crystal & theory & energy change from the start [eV] \\
\hline
Si: the Si(001) surface with 4 Cl added and 2 Si removed, structure d32b6b & PBEsol & -0.40 \\
HfO2: polar orthorhombic HfO2 with 5 H added, in charge state +1, structure 42162a & PBEsol & 0.18 \\